We ran DFT (LDA) on tetragonal ordered Sn0.6Ge0.4 in P4/mbm (-0.5% uniaxial strain along [110]) and found that its computed bandgap is 0.0 eV.